Ru2WO6 (space group Pbcn) by r2SCAN meta-GGA -> mass per unit volume 8.48 g/cc, E_hull (compound itself excluded from the hull) 43 meV/atom, crystal binding energy relative to isolated atoms 5.76 eV atom⁻¹, Fermi-level density of states 0.16 per eV per atom
YRhSb (space group Pnma) by r2SCAN meta-GGA -> mass per unit volume 8.19 g/cc, E_hull (compound itself excluded from the hull) -58 meV/atom, crystal binding energy relative to isolated atoms 5.15 eV atom⁻¹, Fermi-level density of states 0.45 per eV per atom